{"compound": "zincblende indium monophosphide", "space_group": "F-43m", "system": "In-on-P antisite defect (In_P), charge -1, spin 1/2, about Cs symmetry, nucleus: P with 4 In at 2.54 to 2.61 Å, 4.14 Å from the atom with the most spin, mean of 2 alike", "method": "r2SCAN on HSE06 geometries", "remark": "the isotropic part lacks core polarization", "³¹P isotropic hyperfine interaction a_iso [MHz]": 81.3, "axial hyperfine parameter b of phosphorus-31 (with A∥ = a + 2b) [MHz]": 15.2}
{"compound": "amorphous Ga-Zn-O with Ga:Zn = 1:2", "system": "O atom (bonded to 3 Zn; 3.43 Å from the defect) at an O vacancy (charge 0; the missing O was bonded to 1 Ga and 3 Zn; nearest metals Zn at 1.5 Å, Ga at 1.7 Å, Zn at 2.2 Å, Zn at 2.2 Å and Zn at 3.3 Å)", "method": "r2SCAN meta-GGA", "remark": "not checked against measurements; a learned potential made the glass; with the core hole its sign may differ", "initial-state chemical shift of the O 1s binding energy from its mean in the defect-free film [eV]": -0.63, "ΔE_B(O 1s, initial state) with respect to the same site in the defect-free cell [eV]": -0.03}
{"compound": "rutile tin(IV) oxide", "system": "substitutional Y impurity at the Sn site (Y_Sn), charge 0, spin 1/2, about Cs symmetry, nucleus: Sn with 6 O at 2.06 to 2.08 Å, 3.63 Å from the atom with the most spin", "method": "PBEsol on HSE06 geometries", "N↑ − N↓ in the atom's Voronoi cell [electrons]": -0.001}
{"compound": "uncovered monoclinic ZrO2 (001)", "system": "etch step *OH + *OH → *O + H2O(g) (H2O forming from OH and a neighbouring OH; once the site has reacted with 2 HBr), 1.07 nm² cell", "method": "r2SCAN+rVV10", "remark": "the saddle covers only a later part of the step; the surface is metastable, as it has a lower form", "Bader charge of the reacting H atom at the transition state [e]": 0.65}
{"compound": "added In atom in a-Zr2Al2O7", "system": "Fermi level at mid-gap", "method": "r2SCAN+rVV10 on r2SCAN geometries", "remark": "not checked against measurements; a learned potential made the glass", "equilibrium charge state [e]": 3}
{"compound": "V_O in a-In-Ga-Zn-O (In:Ga:Zn = 1:1:4)", "system": "Fermi level at the conduction band minimum, against ½O2", "method": "DD-PBE0", "remark": "a learned potential made the glass; not checked against measurements", "spread (σ) between samples of the formation energy at the lowest-energy site, charge state +2 [eV]": 0.20}
{"compound": "zincblende gallium monoarsenide", "space_group": "F-43m", "system": "Ti in an interstitial position (Ti_i), net spin 2 μB at charge +2 and 3 μB at charge +1", "method": "HSE06 hybrid DFT", "offset ΔQ of the potential energy curve minima for charge states +2 and +1 [amu^½ Å]": 1.63, "maximum atomic displacement between charge states +2 and +1 [angstrom]": 0.10}
{"compound": "fluorinated bixbyite In2O3(111), with 10.1 F per nm²", "system": "recoil ejection of O from the surface, kick along the outward normal to the O atom, which has 3 O-In bonds to the surface and lies 1.27 Å below the highest atom, 1.78 nm² cell at 0 K", "method": "r2SCAN meta-GGA", "mean oxygen-indium bond length to the surface before the kick [angstrom]": 2.10, "initial Bader charge of the O recoil atom [e]": -1.20, "mean partial charge from Bader analysis on the indium attached to it before momentum transfer [e]": 1.99}
{"compound": "cubic yttrium sesquioxide", "space_group": "Ia-3", "system": "substitutional Zn impurity at the Y site (Zn_Y), on the Y site with 6 O neighbours at a mean 2.28 Å, net spin 0 μB at charge -1 and 1 μB at charge -2", "method": "HSE06 hybrid DFT", "remark": "it has rearranged away from the named sites; one charge is never the lowest (negative U); the host itself traps this carrier about as well", "transition level ε(-/2-) measured from the VBM [eV]": 5.54, "transition level ε(-/2-) measured down from the CBM [eV]": 0.12}
{"compound": "free-standing (-111) slab of monoclinic (P21/c) Hf0.5Zr0.5O2 with 6 cation layers", "system": "Hf and Zr in alternate planes, bare, doped with 1 Ta for Hf and 1 N for O per 44 Å² cell, dopants in the second cation layer", "method": "one-shot HSE06 on r2SCAN+rVV10 orbitals and geometries", "remark": "the same calculation in r2SCAN+rVV10 missed its lab check", "segregation energy from the film center, negative if favorable [eV per Ta]": -0.199}
{"compound": "α-cristobalite SiO2(101) with 4.9 Q3 silanols (single Si-OH) per nm²", "system": "reaction O-Ni(dmamp)* + H2O → O-Ni(OH)* + Hdmamp (co-reactant's ligand exchange; following O-H* + Ni(dmamp)2 → O-Ni(dmamp)* + Hdmamp; the grafted Ni is bonded to one O and one OH of the surface; dmamp = 1-dimethylamino-2-methyl-2-propoxo), 1.63 nm² cell", "method": "HSE06-D3(BJ)//r2SCAN+rVV10", "remark": "r2SCAN+rVV10 missed its lab check on barriers; a lower path may exist; a spin crossing wasn't calculated; the reference surface isn't in its lowest form; the reference surface relaxed to a lower form", "barrier height referenced to the adsorbed state [eV]": 0.50, "activation energy of the reverse reaction starting from the adsorbed products [eV]": 0.20, "maximum uphill energy along the full pathway through desorption, from any state to any later one [eV]": 1.61}
{"compound": "regular Si-Si bond adjacent to the SiO2-on-relaxed-Si0.25Ge0.75(001) interface", "system": "0.7 Å into the Si0.25Ge0.75 from interface 2, total charge 0, reaction: Si-Si + NH3 → Si-NH2 + H-Si", "method": "HSE06 + transition-state theory with a kT/h prefactor", "remark": "one path at one site in one model; an end point may not be fully relaxed; more than one step, with one saddle converged; not checked against measurements", "log10 k_r (s⁻¹, ZPE-corrected, T = 125 °C)": -13.3, "log10 k_r (s⁻¹, ZPE-corrected, T = 400 °C)": -2.4}
{"compound": "amorphous In-Zn-O with In:Zn = 1:2", "system": "O atom (bonded to 1 In and 3 Zn; 3.56 Å from the defect) at interstitial H (charge -1; as a hydroxyl; nearest metals Zn at 2.5 Å, Zn at 2.7 Å, In at 2.8 Å, Zn at 2.8 Å and In at 3.1 Å)", "method": "r2SCAN meta-GGA", "remark": "such values missed their lab check; a learned potential made the glass; it may ionize in a larger cell; metals trap two of the electrons, and in HSE06 such forms are almost never as stable as charge +1; includes a lasting rearrangement of the glass; the sign means little, as η is near 1", "¹⁷O QCC (C_Q) [MHz]": -2.88, "EFG tensor asymmetry": 0.92}
{"compound": "interstitial O near the interface of amorphous HfO2 on amorphous In3GaZn2O8", "system": "1.0 Å into the amorphous HfO2 from interface 1, bonded to 2 Hf + 1 O + 1 Zn at charge +2, bonded to 1 Hf + 1 In + 1 Zn at charge -2", "method": "r2SCAN meta-GGA", "remark": "one site in one model; a metastable level in HSE06; the glass itself may hold the carrier; the same calculation in HSE06 missed its lab check", "ε(-1/-2) − E_VBM, a-In3GaZn2O8 [eV]": 0.45}
{"compound": "HF cleavage of Si-C in SiF3-C2H5(aq), a cluster model of a low-κ film as made or after plasma", "system": "3 further explicit waters, etchant at 1 mol/L, associative path", "method": "ωB97M-V/SMD//B3LYP-D4", "remark": "this method missed its lab check", "electronic energy of the pre-reaction complex with respect to the separated reactants [kJ mol⁻¹]": -19.1, "TS1 electronic energy relative to infinitely separated reactants (Si-F bond forming, H transferring) [kJ mol⁻¹]": -7.2, "electronic energy of INT (adduct) relative to infinitely separated reactants [kJ mol⁻¹]": -33.2, "electronic energy of the second transition state relative to the separated reactants (Si-O forms, Si-C breaks and 2 H transfers) [kJ/mol]": 86.4, "electronic energy change from the isolated reactants to the product complex [kJ mol⁻¹]": -131.8}
{"compound": "amorphous InGaZnO_x (In/Ga/Zn molar ratio 1/3/2)", "system": "24 Zn atoms, defect-free, quenched sample 6", "method": "LAK on r2SCAN geometries", "remark": "such values missed their lab check; a learned potential made the glass", "avg. ⁶⁷Zn QCC magnitude (C_Q, all sites) [MHz]": 22.6, "mean absolute ⁶⁷Zn quadrupolar coupling constant C_Q over the 15 sites coordinated by 4 O atoms [MHz]": 24.1, "mean absolute ⁶⁷Zn quadrupolar coupling constant C_Q over the 9 sites coordinated by 5 O atoms [MHz]": 20.1}
{"compound": "carborundum (SiC)", "space_group": "P63mc", "system": "O_Si at the (0001) double Shockley stacking fault (2SSF) of type (6,2), 4H polytype, Zhdanov numbers counted towards the Si face, charge 0", "method": "r2SCAN (VASP)", "oxygen Bader net charge at the nearest site to the fault plane [e]": -0.7, "d_min(O–C) at the site closest to the fault plane [angstrom]": 1.609, "off-site shift Δr(O) at the site closest to the fault [angstrom]": 0.39, "Bader charge of O far from the fault [e]": -0.7, "shortest O–C bond length far from the fault [angstrom]": 1.609, "off-center displacement of O far from the fault [angstrom]": 0.38}
{"compound": "rhombohedral BaTiO3", "space_group": "R3m", "system": "interstitial Co, with the pure elements as reservoirs", "method": "r2SCAN with HSE06 band edges", "remark": "a lower state may be missing; not checked against measurements", "energy of defect formation with the Fermi level at the gap centre [eV]": 2.00, "q minimizing the formation energy E_f(q) at E_F = E_g/2 above the VBM [e]": 2}
{"compound": "rocksalt magnesium monoxide", "system": "substitutional Fe impurity at the Mg site (Fe_Mg), net spin 5 μB at charge +1 and 4 μB at charge 0", "method": "HSE06 hybrid DFT", "remark": "such energies were too low in their lab check", "E_em^vert (e⁻ capture, initial q = +1) [eV]": 2.32, "vertical photoionization energy for electron emission from charge state 0 [eV]": 4.77, "E_em for hole capture at q = 0 (vertical, if radiative) [eV]": 1.77, "vertical optical ionization energy, hole to the valence band, initial charge state +1 [eV]": 4.22}
{"compound": "gas-phase reaction Ru(dmpd)2 + Si(NH2)4 → Ru(dmpd)(NH2) + Si(NH2)3(CH(C(CH2)(CH3))2)", "system": "second reactant: a molecular model of an amino group; surface modeled: silicon nitride; dmpd: 2,4-dimethylpentadienyl", "method": "ωB97X-D3(BJ)", "remark": "another of the model's groups binds in the highest saddle, which may lie too low", "ΔS‡ (298 K, 1 bar, singlet path, vs. separated reactants) [J/(mol K)]": -188.3, "ΔE_ZPE (singlet TS minus separated reactants) [kJ mol⁻¹]": 6.7}
{"compound": "amorphous InGaZnO_x (In/Ga/Zn molar ratio 1/3/6)", "system": "Zn atom (bonded to 4 O; 3.84 Å from the defect) at an O vacancy (charge +2; the missing O was bonded to 1 Ga and 2 Zn; nearest metals Zn at 2.3 Å, Zn at 2.4 Å, Zn at 2.9 Å, Ga at 3.0 Å and Ga at 3.1 Å)", "method": "r2SCAN meta-GGA", "remark": "such values missed their lab check; a learned potential made the glass; includes a lasting rearrangement of the glass", "⁶⁷Zn NMR quadrupolar coupling parameter C_Q [MHz]": 30.0, "EFG tensor asymmetry": 0.89}
{"compound": "the aqueous conversion of [Ce(NCS)(H2O)7]²⁺ (dodecahedral, doublet, ligand bound by 1 N) to [Ce(NCS)(H2O)8]²⁺ (capped square antiprismatic, doublet, ligand bound by 1 N)", "system": "balanced by liquid water; ligand, in any protonation state: thiocyanate", "method": "PBE0-D3(BJ)/SMD//B3LYP-D4 with no outer waters", "remark": "not checked against measurements", "standard Gibbs energy change at 25 °C [kJ mol⁻¹]": 5.7}
{"compound": "amorphous Ga-Zn-O with Ga:Zn = 1:5", "system": "O atom (neighbours Ga at 1.89 Å (which has 4 O), Zn at 1.92 Å (3 O), Zn at 2.06 Å (4 O), Zn at 2.29 Å (4 O); 2.72 Å from the defect) at an O vacancy (charge +2; the missing O was bonded to 1 Ga and 3 Zn; nearest metals Zn at 2.0 Å, Zn at 2.4 Å, Zn at 2.6 Å, Ga at 2.6 Å and Zn at 3.0 Å)", "method": "r2SCAN ΔSCF", "remark": "not checked against measurements; a learned potential made the glass; without the cell's charged background, about 0.2 eV higher per unit of positive charge", "O 1s XPS binding energy shift vs. the mean over O atoms in the defect-free film [eV]": 0.49}
{"compound": "aqueous acid attack by H3O⁺ on cluster-modeled SiO2 (SiF3-OSi(OH)3) with hydrolytic Si-O bond rupture", "system": "2 further explicit waters, etchant at 1 mol/L, an alternative to the lowest path found, associative path", "method": "LC-ωPBE-D3(BJ)/SMD//B3LYP-D4", "remark": "this method missed its lab check; probably too high, as the hydronium must stay beside the bond", "largest free energy barrier at 25 °C measured from the reactants or any preceding minimum [kJ mol⁻¹]": 80.8}